DFT results

r²SCAN run on PtAg3 (Pm-3m) finished: lattice constant a = 4.054 Å
HISS run on Hf2PdNiSi2 (R3m) finished: hole mass (harmonic mean over directions) = 0.479 m_e, shear modulus (Hill average) = 84.66 GPa, Young's modulus (Hill average) = 217.3 GPa, elastic constant C11 = 283.9 GPa, elastic constant C12 = 114.7 GPa, elastic constant C13 = 100.5 GPa
OFR2 run on BaPt2Al2 (P4/nmm), neutral platinum interstitial, 30-atom cell, from the pure elements (remark: doubtful: it includes the strain energy of another functional's geometry) finished: formation energy = 0.2 eV
r²SCAN run on wadsleyite (Mg2SiO4) (Imma), Bi substituting for Si, 1 in 4 finished: substitution energy = 7.5 eV
r²SCAN run on InSb, (110)-oriented film, about 8 Å thick, with P for the outermost Sb finished: calculated band gap = 0.0 eV
HSE06 run on L12 TaIr3 (Pm-3m), Rh substituting for Ir, 1 in 24 finished: density of states within about 0.4 eV of the Fermi level = 0.225 states/eV per atom
GGA-PBEsol run on Nb6Si5 (C2/c), Zr substituting for Nb (8-fold site), 1 in 24 finished: density of states within about 0.4 eV of the Fermi level = 0.527 states/eV per atom
WC run on AlB2PAs2 (Imm2), (100) surface, 3.5 Å film finished: electron affinity = 4.1 eV
HSE06 run on Li2ZnGeS4 (Pc), Al substituting for Ge, 1 in 8 finished: calculated widest gap near the Fermi level = 3.766 eV, calculated gap between filled and empty levels = 0.000 eV [experimental value: undoped Li2ZnGeS4 (β, monoclinic, Pc): band gap = 3.49 eV]
rVV10 run on Sr2TeBr2 (R-3m) finished: hole mass (harmonic mean over directions) = 0.669 m_e, shear modulus (Hill average) = 10.42 GPa, Young's modulus (Hill average) = 26.78 GPa, elastic constant C11 = 45.36 GPa, elastic constant C12 = 13.98 GPa
GGA-PBEsol run on V8Al4CN3 (P-3m1) finished: formation energy = -0.8 eV per atom
r2SCAN+rVV10 run on Zr4N5 (C2/m) finished: density of states within about 0.2 eV of the Fermi level = 0.213 states/eV per atom
HSE06 run on In2Al4AsSb5 (P1), tin dopant on an indium site (next to 1 As and 3 Sb), 1 in 4 finished: calculated widest gap near the Fermi level = 0.640 eV, calculated gap between filled and empty levels = 0.000 eV
optPBE-vdW run on AgCu7 (P2/m), neutral vacancy on the silver sublattice, 32-atom cell finished: density of states within about 0.4 eV of the Fermi level = 0.289 states/eV per atom
HSE06 run on TaTe2Br2 (C2/m), (110) surface, 11.1 Å film finished: density of states within about 0.2 eV of the Fermi level = 0.347 states/eV per atom
HSE06 run on Fe3CoPt4(110) slab (P4/mmm), 7.6 Å film (remark: doubtful: the cells may be in different spin or electronic states, so their differences needn't come from the stated change) finished: work function = 4.6 eV
r2SCAN+SOC run on Hf12TiAl3 (P4/mmm), neutral Ar interstitial, 32-atom cell finished: density of states within about 0.4 eV of the Fermi level = 0.895 states/eV per atom
BEEF-vdW run on La2AuGe(110) slab (P4/mmm), 10.3 Å film (remark: doubtful: it includes the strain energy of another functional's geometry) finished: surface energy = 0.7 J/m²
BEEF-vdW run on TiAuZn2(110) slab (F-43m), 4.4 Å film finished: density of states within about 0.2 eV of the Fermi level = 0.976 states/eV per atom
GGA-PBEsol run on Ag3PSe4 (Pmn21), germanium dopant on a silver site (site 2 of 2), 1 in 12 finished: substitution energy = 0.7 eV
r²SCAN run on NiTe(11-20) slab (R3m), 10.3 Å film finished: work function = 4.8 eV
GGA-PBEsol run on ordered LaRh2Ga1.5Al0.5 (C222) finished: density of states within about 0.4 eV of the Fermi level = 0.556 states/eV per atom
LDA run on CaO4Cl2, neutral vacancy on the calcium sublattice in a sheet, 28-atom cell finished: work function = 4.8 eV
r²SCAN run on Hf4O (C2/c) finished: lattice constant a = 6.432 Å, lattice constant b = 11.18 Å, lattice constant c = 5.074 Å